When Mo3WS8 in Cm, no. 8 (+0.5% axial strain in the [001] direction) is calculated with vdW-DF-C09, the calculated smallest direct gap is 1.438 eV.